First-principles data

r2SCAN with a full core hole run on amorphous oxide with a metal composition of In:Ga:Zn = 3:1:2, O atom (neighbours Zn at 1.89 Å (which has 4 O), In at 2.06 Å (5 O), In at 2.14 Å (5 O), In at 2.52 Å (6 O); 3.4 Å from the defect) at an O vacancy (charge 0; the missing O was bonded to 2 In, 1 Ga and 1 Zn; nearest metals In at 1.5 Å, In at 1.7 Å, Ga at 2.3 Å, Zn at 2.9 Å and Ga at 3.4 Å), 1 eV broadening, energy scale calibrated to ZnO's measured peak (remark: not checked against measurements; a learned potential made the glass; includes a lasting rearrangement of the glass) finished: peak cross-section of the O K-edge absorption (1st of 4 peaks) = 0.91 Mb, peak cross-section of the O K-edge absorption (2nd of 4 peaks) = 0.77 Mb, peak cross-section of the O K-edge absorption (3rd of 4 peaks) = 0.59 Mb, peak cross-section of the O K-edge absorption (4th of 4 peaks) = 0.49 Mb
r2SCAN with a full core hole run on amorphous InGaZnO4, O atom (neighbours Ga at 1.84 Å (which has 4 O), In at 2.10 Å (6 O), In at 2.20 Å (5 O)), defect-free, quenched sample 5, 1 eV broadening, energy scale calibrated to ZnO's measured peak (remark: not checked against measurements; a learned potential made the glass) finished: peak cross-section of the O K-edge absorption (1st of 4 peaks) = 1.05 Mb, peak cross-section of the O K-edge absorption (2nd of 4 peaks) = 0.91 Mb, peak cross-section of the O K-edge absorption (3rd of 4 peaks) = 0.73 Mb, peak cross-section of the O K-edge absorption (4th of 4 peaks) = 0.40 Mb
r2SCAN with a full core hole run on amorphous In2O3, O atom (neighbours In at 2.09 Å (which has 6 O), In at 2.15 Å (6 O), In at 2.18 Å (6 O), In at 2.32 Å (6 O)), defect-free, quenched sample 2, 1 eV broadening, energy scale calibrated to ZnO's measured peak (remark: not checked against measurements; a learned potential made the glass) finished: peak cross-section of the O K-edge absorption (1st of 2 peaks) = 1.05 Mb, peak cross-section of the O K-edge absorption (2nd of 2 peaks) = 0.93 Mb
r2SCAN with a full core hole run on amorphous Ga2O3, O atom (neighbours Ga at 1.82 Å (which has 4 O), Ga at 1.88 Å (5 O), Ga at 1.97 Å (6 O)), defect-free, quenched sample 2, 1 eV broadening, energy scale calibrated to ZnO's measured peak (remark: not checked against measurements; a learned potential made the glass) finished: peak cross-section of the O K-edge absorption (1st of 2 peaks) = 1.43 Mb, peak cross-section of the O K-edge absorption (2nd of 2 peaks) = 0.86 Mb
LAK with a full core hole on r2SCAN geometries run on non-crystalline In-Ga oxide of metal composition In:Ga = 1:1, O atom (neighbours Ga at 1.83 Å (which has 4 O), In at 2.14 Å (4 O), In at 2.17 Å (6 O); 2.18 Å from the defect) at an O vacancy (charge +2; the missing O was bonded to 1 In and 2 Ga; nearest metals Ga at 2.3 Å, Ga at 2.3 Å, Ga at 2.6 Å, Ga at 2.8 Å and In at 3.1 Å), 1 eV broadening, energy scale calibrated to ZnO's measured peak (remark: not checked against measurements; a learned potential made the glass) finished: peak cross-section of the O K-edge absorption (1st of 4 peaks) = 1.15 Mb, peak cross-section of the O K-edge absorption (2nd of 4 peaks) = 0.75 Mb, peak cross-section of the O K-edge absorption (3rd of 4 peaks) = 0.57 Mb, peak cross-section of the O K-edge absorption (4th of 4 peaks) = 0.39 Mb
LAK with a full core hole on r2SCAN geometries run on amorphous In-Zn oxide (In:Zn = 1:1), O atom (neighbours Zn at 2.04 Å (which has 4 O), In at 2.07 Å (5 O), In at 2.14 Å (5 O), In at 2.28 Å (6 O)), defect-free, quenched sample 3, 1 eV broadening, energy scale calibrated to ZnO's measured peak (remark: not checked against measurements; a learned potential made the glass) finished: peak cross-section of the O K-edge absorption (1st of 2 peaks) = 0.99 Mb, peak cross-section of the O K-edge absorption (2nd of 2 peaks) = 0.80 Mb
LAK with a full core hole on r2SCAN geometries run on amorphous In-Ga-Zn oxide (In:Ga:Zn = 2:1:1), O atom (neighbours Ga at 1.91 Å (which has 5 O), In at 2.06 Å (5 O), In at 2.09 Å (5 O)), defect-free, quenched sample 1, 1 eV broadening, energy scale calibrated to ZnO's measured peak (remark: not checked against measurements; a learned potential made the glass) finished: peak cross-section of the O K-edge absorption (1st of 4 peaks) = 0.93 Mb, peak cross-section of the O K-edge absorption (2nd of 4 peaks) = 0.69 Mb, peak cross-section of the O K-edge absorption (3rd of 4 peaks) = 0.60 Mb, peak cross-section of the O K-edge absorption (4th of 4 peaks) = 0.41 Mb
LAK with a full core hole on r2SCAN geometries run on amorphous oxide with a metal composition of In:Ga:Zn = 2:1:2, O atom (neighbours Zn at 2.00 Å (which has 4 O), In at 2.09 Å (6 O), In at 2.10 Å (5 O)), defect-free, quenched sample 1, 1 eV broadening, energy scale calibrated to ZnO's measured peak (remark: not checked against measurements; a learned potential made the glass) finished: peak cross-section of the O K-edge absorption (1st of 3 peaks) = 0.67 Mb, peak cross-section of the O K-edge absorption (2nd of 3 peaks) = 0.88 Mb, peak cross-section of the O K-edge absorption (3rd of 3 peaks) = 0.42 Mb
r2SCAN with half a core hole run on amorphous In-Ga-Zn oxide (In:Ga:Zn = 1:1:2), O atom (neighbours Ga at 1.83 Å (which has 4 O), Zn at 1.89 Å (4 O), Zn at 1.95 Å (4 O)), defect-free, quenched sample 1, 1 eV broadening, energy scale calibrated to ZnO's measured peak (remark: not checked against measurements; a learned potential made the glass) finished: peak cross-section of the O K-edge absorption (1st of 3 peaks) = 1.12 Mb, peak cross-section of the O K-edge absorption (2nd of 3 peaks) = 1.10 Mb, peak cross-section of the O K-edge absorption (3rd of 3 peaks) = 0.47 Mb
r2SCAN with a full core hole run on amorphous oxide with a metal composition of In:Ga:Zn = 1:3:2, O atom (neighbours Ga at 1.85 Å (which has 4 O), Ga at 1.85 Å (4 O), Zn at 1.89 Å (3 O); 2.84 Å from the defect) at an O vacancy (charge 0; the missing O was bonded to 2 Ga and 1 Zn; nearest metals Ga at 1.5 Å, Ga at 1.8 Å, Zn at 2.7 Å, Ga at 3.4 Å and Zn at 3.5 Å), 1 eV broadening, energy scale calibrated to ZnO's measured peak (remark: not checked against measurements; a learned potential made the glass) finished: peak cross-section of the O K-edge absorption (1st of 2 peaks) = 1.41 Mb, peak cross-section of the O K-edge absorption (2nd of 2 peaks) = 0.36 Mb
r2SCAN with a full core hole run on amorphous In-Ga-Zn oxide (In:Ga:Zn = 1:3:6), O atom (neighbours Ga at 1.83 Å (which has 4 O), Zn at 1.89 Å (4 O), Zn at 1.95 Å (4 O)), defect-free, quenched sample 2, 1 eV broadening, energy scale calibrated to ZnO's measured peak (remark: not checked against measurements; a learned potential made the glass) finished: peak cross-section of the O K-edge absorption (1st of 3 peaks) = 0.93 Mb, peak cross-section of the O K-edge absorption (2nd of 3 peaks) = 1.00 Mb, peak cross-section of the O K-edge absorption (3rd of 3 peaks) = 0.46 Mb
r2SCAN with a full core hole run on amorphous In-Ga-Zn oxide (In:Ga:Zn = 1:1:4), O atom (neighbours Ga at 1.82 Å (which has 4 O), Zn at 1.92 Å (4 O), In at 2.15 Å (4 O); 2.68 Å from the defect) at an O vacancy (charge +2; the missing O was bonded to 2 Ga and 1 Zn; nearest metals Zn at 2.6 Å, Ga at 3.0 Å, Zn at 3.1 Å, Ga at 3.1 Å and In at 3.1 Å), 1 eV broadening, energy scale calibrated to ZnO's measured peak (remark: not checked against measurements; a learned potential made the glass; includes a lasting rearrangement of the glass) finished: peak cross-section of the O K-edge absorption (1st of 2 peaks) = 1.08 Mb, peak cross-section of the O K-edge absorption (2nd of 2 peaks) = 0.44 Mb
LAK with a full core hole on r2SCAN geometries run on amorphous oxide with a metal composition of In:Ga:Zn = 5:1:6, O atom (neighbours Ga at 1.83 Å (which has 4 O), In at 2.07 Å (5 O), In at 2.19 Å (6 O)), defect-free, quenched sample 2, 1 eV broadening, energy scale calibrated to ZnO's measured peak (remark: not checked against measurements; a learned potential made the glass) finished: peak cross-section of the O K-edge absorption (1st of 2 peaks) = 0.98 Mb, peak cross-section of the O K-edge absorption (2nd of 2 peaks) = 0.73 Mb